Within GLLB-SC, SnGe2Si3N8 in C2/m is found to have a m_e* of 0.36 mₑ. TaScSr2O6 in P4/mmm was studied in PBEsol, where its volume equals 13.2 A^3/atom. CdGe2ZnO4 in P4mm (at 3 GPa) was studied in rev-vdW-DF2, where its a-axis length equals 3.890 angstrom, its c equals 14.19 angstrom, its ρ equals 5.987 g/cm³ and its average nearest-neighbour interatomic distance equals 2.107 angstrom. ZnTeO4 in F-43m was studied in BLYP, where its m_e* equals 0.28 mₑ. Tl6VNbO8 in Amm2 (-1.6% biaxial strain in the (001) plane) was studied in PBE, where its E_strained − E_unstrained equals 1.642 meV per atom and its average in-plane stress (σ_xx + σ_yy)/2 (tensile > 0) equals -0.668 GPa. Within GW (G₀W₀@PBE), zinc-blende GaAs in F-43m is found to have a calculated VBM–CBM gap of 0.96 eV. As measured, it has a band gap of 1.42 eV (sphalerite, 298 K). Within GW (G₀W₀@PBE), ordered Ge0.25Si0.75 in P3m1 (biaxial ε_∥ = +1.2%, (0001) plane) is found to have a calculated minimum vertical band gap of 0.998 eV. Within SCAN, Zr2SrCaO6 in P4/mmm (remark: doubtful) is found to have an orientationally averaged effective hole mass (harmonic average) of 1.285 mₑ.